[DFT (LDA)] S1 Se1 Te1 Y2 [Cm] (remark: doubtful: it includes the strain energy of another functional's geometry): E_mix (ref. Y₂SSe₂ and Y₂STe₂, both R3m) = 13.82 meV atom⁻¹